Computed values

yttrium ruthenium phosphide (YRuP) [P-62m, no. 189] | MS-PBEl | density of states within about 0.2 eV of the Fermi energy: 0.283 states/eV per atom
MgPb$_2$SSe$_2$ [P-3m1, no. 164] | HSE06 (remark: doubtful: it includes the strain energy of another functional's geometry) | heat of formation: -0.82 eV/atom
Mg-Mo-Rh compound MgMoRh$_2$ [Cmmm, no. 65] | SOGGA | V/N: 14.4 Å^3/atom
Ba3SSe2 [P-3m1], on the lattice of Pb3SSe2 | PBEsol | calculated bandgap: 1.33 eV
Ag-In-Au compound AgInAu [Ima2, no. 46] | AM05 (remark: doubtful: it includes the strain energy of another functional's geometry) | heat of formation: -0.09 eV/atom
MgBe$_2$SeS$_2$ [Cc, no. 9], uniaxial [001] strain of +1.2% | PBEsol | calculated direct band gap: 2.875 eV
Hf-Au-Co-Zn compound HfAuCoZn [F-43m, no. 216] | HSE06 (remark: not the ground state; without LO-TO splitting) | highest phonon wavenumber at q = 0 (without LO–TO splitting): 175 cm-1
ordered ScSi$_{1.5}$Ge$_{0.5}$ [R-3m, no. 166], cell parameters taken from Sc$_2$Al$_3$Ge | HSE06 (remark: doubtful) | density of states within about 0.2 eV of the Fermi energy: 0.869 states/eV per atom
RbHS [Cmcm, no. 63], 3 GPa, Ama2 starting geometry | r2SCAN | V/N: 21.6 Å^3/atom
Y-Sc-Au-Ag compound YScAuAg [F-43m, no. 216] | vdW-DF3-opt1 (remark: without LO-TO splitting) | highest phonon wavenumber at q = 0 (without LO–TO splitting): 183 cm-1
NbSi$_5$C$_6$ [P3m1, no. 156] | PET-MAD-S 1.6 (machine-learned potential) | lowest optical phonon frequency at Γ (imaginary shown as negative): 94.45 cm-1
sodium gallium oxide (NaGaO$_2$) [I-42d, no. 122] | LDA (remark: without LO-TO splitting) | highest phonon wavenumber at q = 0 (without LO–TO splitting): 718 cm-1